DFT results

| compound | symmetry | method | net magnetization [Bohr magnetons per atom] |
|---|---|---|---|
| Th2C2Sb | C2/m | r2SCAN meta-GGA | 0.00 |
| Be4Te3Se | P-4m2 | r2SCAN+rVV10 | 0.00 |
| baryte (barium sulfate) | - | r2SCAN meta-GGA | 0.00 |
| Li9Mn10O20 | P-1 | r2SCAN+U | 0.00 |
| GeSe (germanium monoselenide) | R-3m | r2SCAN meta-GGA | 0.00 |
| BaW2O6 | Cmcm | HSE06 hybrid DFT | 0.10 |
| Li6MgI8 | Fm-3m | r2SCAN meta-GGA | 0.00 |
| Li3BP2O8 | P-1 | r2SCAN meta-GGA | 0.00 |
| Sn3Sr | I4/mmm | r2SCAN meta-GGA | 0.00 |
| Al2MgTe4 | I-4 | r2SCAN+rVV10 | 0.00 |
| LiLa2OsO6 | P21/c | r2SCAN meta-GGA | 0.00 |
| Zr2Al3C4 | P63/mmc | r2SCAN meta-GGA | 0.00 |